{"compound": "Fe2CoNi4W", "space_group": "No. 123", "system": "periodic 1/1 multilayer", "method": "WC", "net spin moment [Bohr magnetons per atom]": 0.80}
{"compound": "FeCoPt2Ni2", "space_group": "No. 187", "system": "periodic 1/1 multilayer", "method": "PBEsol+SOC", "net spin moment [Bohr magnetons per atom]": 1.12}
{"compound": "FeCo2Ir2ZnGa2", "space_group": "No. 123", "system": "periodic 2/2 multilayer", "method": "LDA", "net spin moment [Bohr magnetons per atom]": 0.57}
{"compound": "GdYIn2Al4", "space_group": "No. 123", "system": "periodic 1/1 multilayer", "method": "PBEsol", "net spin moment [Bohr magnetons per atom]": 0.86}
{"compound": "Mn2SSe2", "system": "sheet, bilayer, 0° twist, Se atop Se", "method": "LDA", "net spin moment [Bohr magnetons per atom]": 1.25}
{"compound": "CoAu2Ni2", "space_group": "No. 107", "method": "PBEsol", "net spin moment [Bohr magnetons per atom]": 0.52}
{"compound": "CoPt2", "space_group": "No. 139", "method": "r²SCAN", "net spin moment [Bohr magnetons per atom]": 0.91}
{"compound": "MoPt3", "space_group": "No. 221", "method": "rev-vdW-DF2", "net spin moment [Bohr magnetons per atom]": 0.39}
{"compound": "TmPdSb", "space_group": "No. 216", "method": "HSE12", "remark": "doubtful: the run may have ended in a false, metastable or unconverged electronic or spin state", "net spin moment [Bohr magnetons per atom]": 0.63}
{"compound": "CoNiAu2Cu2In2", "space_group": "No. 115", "system": "periodic 1/1 multilayer", "method": "HSE06", "remark": "not the ground state", "net spin moment [Bohr magnetons per atom]": 0.25}
{"compound": "FeCo4ZnGa2", "space_group": "No. 123", "method": "PBEsol", "net spin moment [Bohr magnetons per atom]": 0.59}
{"compound": "Lu2NbVCo8", "space_group": "No. 115", "system": "periodic 1/1 multilayer", "method": "WC", "net spin moment [Bohr magnetons per atom]": 0.14}